First-principles data

Within RPBE//rev-vdW-DF2, the elementary step CH₃CH(CH₃)OH(ad) → CH₃CH(CH₂)OH(ad) + H(ad) on acac-modified Mo(110) (ligand density 2.3 nm⁻²) (1.75 nm² cell, acac: acetylacetonate) (remark: the layer has a lower arrangement that the search missed; the reactant is unbound in this method, so this means little) is found to have an activation barrier from the adsorbed reactant of 0.96 eV.
a lone C atom on free-standing graphene with a 90°-rotated C-C bond (Stone-Wales defect) (at the transition state for passing through) was studied in r²SCAN+rVV10 (remark: bonds of the sheet break open; changing places with one of the sheet's atoms may be far easier), where its distance from the sheet's mid-plane equals 1.10 Å, its Bader charge of C equals -0.12 e, its magnetic moment in the PAW sphere of C equals 0.00 μB, its shortest distance from the guest C to the sheet's C equals 1.39 Å, its largest displacement of an atom of the sheet equals 0.55 Å and its deformation energy of the sheet equals 4.20 eV.
Within r²SCAN, an extra He atom in amorphous WSi2 (mean over cells, without zero-point energy) (remark: not checked against measurements; a most stable site has a host atom moved to another place, and a lower one may have been missed; a learned potential made the glass) is found to have a solution energy at the most stable site (per atom, from He gas) of 1.19 eV.
a short-circuited Ru(0001)/ZrO₂(111)/Ru(0001) capacitor with a polar Pca2_1 film (6 cation planes thick, hcp Ru strained to fit the film, abrupt single-domain model, polarization counted from cubic fluorite, with 1/2 H added for each outermost cation at its top interface, polarized toward the top interface, at the interface that the polarization points away from) was studied in r²SCAN+rVV10 (remark: not checked against measurements), where its distance from the film's outermost cations to the electrode's first plane equals 2.89 Å, its buckling of the electrode's first plane equals 0.15 Å, its Bader charge of the nearer half of the electrode equals 1.37 e/nm², its mean Bader charge of the film's outermost O equals -1.25 e and its greatest height of the film's O beyond its outermost cations equals 0.98 Å.
A nearest-neighbor Li_Al–Si_Al pair in aluminum nitride AlN (in its lowest form at each charge) was studied in r²SCAN (remark: not checked against measurements), where its lowest principal value of the elastic dipole (positive if it expands the crystal) (charge 0) equals -4.4 eV, its middle principal value of the elastic dipole (positive if it expands the crystal) (charge 0) equals 0.3 eV and its highest principal value of the elastic dipole (positive if it expands the crystal) (charge 0) equals 2.1 eV.
The reaction O(surface) + F2(g) → 2 F(surface) + 1/2 O2(g) on SrO-terminated (001) face of tetragonal SrTiO₃, bare to begin with, after each of 5.0 O per nm² is replaced by 2 F (1.21 nm² cell) was studied in HSE06//r²SCAN+rVV10 (remark: not checked against measurements; a rebuilt layer, which a real surface needn't reach), where its mean reaction energy (from zero up to this coverage) equals -5.79 eV.
Within r²SCAN, the point defect Zn_Zr in monoclinic ZrO₂ (net spin 1 μB at charge -1 and 0 μB at charge -2) (remark: one charge is never the lowest (negative U); the host also self-traps holes; such energies were too low in their lab check) is found to have a vertical photoionization energy (hole release from charge -1) of 1.51 eV.
a short-circuited NiAl/KNbO₃/NiAl (001) heterostructure with Ni-terminated NiAl and with KNbO₃ in the tetragonal P4mm phase (16 cation planes thick, ending in NbO2 below and KO above, CsCl-type NiAl strained to fit the film, abrupt single-domain model, polarized toward the top interface) was studied in r²SCAN+rVV10 (remark: not checked against measurements; carriers spilled into the film in r2SCAN+rVV10, so barriers and fields reflect a pinned band edge, not the interface), where its out-of-plane zero-field polarization of the structure in the film's middle equals 36.0 μC/cm².
Within ωB97M-V/SMD//B3LYP-D4, the aqueous cleavage of the Si-N bond of SiF3-NHSi(CH3)3 (a cluster model of SiCN) by HF (3 further explicit waters, etchant at 1 mol/L, associative path) (remark: this method missed its lab check) is found to have a Gibbs energy of the fourth transition state relative to the separated reactants (Si-N breaks and H transfer, 25 °C) of 11.6 kJ/mol and a Gibbs energy of the product complex relative to the separated reactants (25 °C) of -76.2 kJ/mol.
Within DD-PBE0 on HSE06 geometries, a nearest-neighbor Mg_Ga–Mn_Ga pair in gallium nitride GaN (charge -1, spin 2, about Cs symmetry, nucleus: Ga with 4 N at 1.95 to 1.96 Å, 3.17 Å from the atom with the most spin, mean of 2 alike) is found to have a quadrupole coupling eQVzz/h of ⁶⁹Ga of 2.41 MHz and a net spin on the atom (in its Voronoi cell) of 0.004 electrons.
Within RPBE//rev-vdW-DF2, the reaction Ru(C2H5)Cp(CO)2* → Ru(C2H5)Cp(CO)* + CO* on Ru(10-15) precovered with 8.9 CO per nm² (1.69 nm² cell) (remark: any barrier to entering the layer is left out) is found to have an energy of the transition state relative to the gas-phase reactant of 2.47 eV.
Within DD-RSH-CAM, the point defect Ruᵢ in Al₄Sb₃As (space group P4̄3m) (an ordered alloy) (remark: a lower state may be missing; this method missed its lab check on levels) is found to have a zero phonon line (electron capture at charge +1) of 0.96 eV, a relaxation energy (electron capture at charge +1) of 0.15 eV, a mean phonon energy (electron capture at charge +1) of 25 meV, a lower bound on the Huang Rhys factor (electron capture at charge +1) of 5.8, a classical barrier to nonradiative capture (electron capture at charge +1) of 1.13 eV and an emission peak if radiative (electron capture at charge +1) of 0.81 eV.
Within r²SCAN ΔSCF on r²SCAN+rVV10 geometries, a C atom (bonded to H, O and 2 C) of intact adsorbed AlMe2(OiPr) on p(2×2) asymmetric-dimer reconstruction of clean Ge(100) (coverage 0.78 per nm²) (remark: not checked against measurements) is found to have a core-level C 1s binding-energy shift (relative to C bonded to H, O and 2 C in gaseous AlMe2(OiPr)) of -0.64 eV, an initial-state part of the C 1s shift (relative to C bonded to H, O and 2 C in gaseous AlMe2(OiPr)) of 1.12 eV and a final-state (screening) part of the C 1s shift (relative to C bonded to H, O and 2 C in gaseous AlMe2(OiPr)) of -1.76 eV.
Within RPBE-D3//r²SCAN+rVV10, HBr adsorbed on InP(100)-(2×2), ending in P dimers with one H each (coverage 0.72 per nm², intact) (remark: not checked against measurements; at best metastable, as a reacted form is lower in r2SCAN+rVV10) is found to have an adsorption energy (negative if bound) of -0.44 eV.
Within HSE06-D3(BJ)//r²SCAN+rVV10, the reaction C2H5* + H* → C2H6(g) (recombinative desorption) at two top atoms that face each other across a trough (Al-C2H5 and Sb-H) on otherwise adsorbate-free AlSb(110) surface (1.61 nm² cell) (remark: not checked against measurements) is found to have a reaction energy (to the separated products) of -0.46 eV, a reaction energy (to the adsorbed products, before desorption) of -0.81 eV and a desorption energy of the gaseous product of 0.35 eV.
Within r²SCAN+rVV10, the reaction P-O + HBr → P-Br + H-O of one molecule with one P-O bond in borophosphosilicate glass (Si₂₈B₆P₄O₇₅, B:P:Si = 3:2:14) (at one 1.58 Å bond picked as typical, with the attacked P bonded to 4 O, and the leaving O to 1 B and 1 P at an angle of 140° to the bond, before the molecule comes) (remark: the glass is a bond-switching model) is found to have a Bader charge of the attacked P of 3.77 e and a Bader charge of the leaving O of -1.59 e.
Within DD-PBE0 on HSE06 geometries, a nearest-neighbor Mg_Al–Zn_Al pair in α-Al₂O₃ (charge -1, spin 1/2, about C1 symmetry, nucleus: Al with 6 O at 1.86 to 1.97 Å, 1.86 Å from the atom with the most spin) (remark: HSE06, which gave the structure, may spread the hole too far; the isotropic part lacks core polarization) is found to have an isotropic ²⁷Al hyperfine coupling a of -16.9 MHz and an axial ²⁷Al hyperfine coupling b (A∥ = a + 2b) of 0.93 MHz.
a short-circuited IrO₂(100)/Hf₀.₅Zr₀.₅O₂(001)/IrO₂(100) capacitor with a polar Pca2_1 film and O-terminated electrodes (8 cation planes thick, ordered alloy, rutile IrO2 strained to fit the film, abrupt single-domain model, polarization counted from cubic fluorite, with 1 O removed for each outermost cation at its top interface, polarized toward the top interface) was studied in spin-polarized r²SCAN+rVV10 on geometries relaxed without spin (remark: the same calculation in HSE06 missed its lab check; some inner layers became tetragonal or distorted; an electrode reconstructed), where its electron barrier (interface that the polarization points away from) equals 3.60 eV, its electron barrier (interface that the polarization points toward) equals 1.66 eV, its hole barrier (interface that the polarization points away from) equals 1.01 eV and its hole barrier (interface that the polarization points toward) equals 2.95 eV.
Within r²SCAN ΔSCF on r²SCAN+rVV10 geometries, a Mo atom (bonded to 6 C) of intact adsorbed Mo(CO)6 on clean (0001) surface of hexagonal La₂O₃ (coverage 0.83 per nm²) (remark: not checked against measurements; a bond of the surface opens; a little less sure, as it converged slowly; less sure for a transition metal in a compound) is found to have a core-level Mo 3d5/2 binding-energy shift (relative to Mo bonded to 6 C in gaseous hexacarbonylmolybdenum) of -2.19 eV and a final-state (screening) part of the Mo 3d5/2 shift (relative to Mo bonded to 6 C in gaseous hexacarbonylmolybdenum) of -1.07 eV.
a single Nb adatom at a densely packed step edge of Au(100) was studied in r²SCAN+rVV10 (remark: a lower site may have been missed; the adatom is metastable, as it's lower once it enters or rearranges the surface), where its distance to the nearest Au atom (at the step's foot) equals 2.68 Å, its Bader charge (at the step's foot) equals 1.27 e and its magnitude of its Hirshfeld spin moment (at the step's foot) equals 1.88 μB.
Within optB88-vdW//rev-vdW-DF2, the reaction cyclo[CH2CH2CH2CHCHCH]* → chd* + H* on Si/Ti-terminated Ti5Si3(0001) (chd: 1,3-cyclohexadiene) (remark: the same calculation in rev-vdW-DF2 missed its lab check; the program warned about an electronic state) is found to have an activation barrier from the adsorbed reactant of 0.69 eV.
Within r²SCAN with HSE06 band edges, the point defect Kᵢ in alpha-AlF₃ (space group R3̄c) (remark: a lower state may be missing; a further charge may be stable) is found to have a highest stable charge of 1 e and a lowest stable charge of 0.00 e.
Within HSE06 on r²SCAN geometries, heavily tin-doped AlP (F-43m, 1.5×10²¹ dopant atoms/cm³ on 6.25% of the aluminum sites) (periodic array of neutral dopants, at the undoped r2SCAN lattice, no spin-orbit coupling) (remark: this method missed its lab check; the Fermi level is uncertain) is found to have a Fermi level above the valence band edge of 2.710 eV.
An N atom (bonded to 2 C and Hf) of intact adsorbed HfCp(NMe2)3 on bare Ir(111) (coverage 0.98 per nm²) was studied in RPBE ΔSCF on r²SCAN+rVV10 geometries (remark: not checked against measurements; partly dissociated, with a bond stretched by over 18%; the hole is probably overscreened in this small cell; a charge-transfer final state, so the main line may lie higher), where its core-level N 1s binding-energy shift (relative to N bonded to 2 C and Hf in gaseous HfCp(NMe2)3, a mean over 3 such atoms, after adding the adsorbate-free surface's work function) equals 0.18 eV.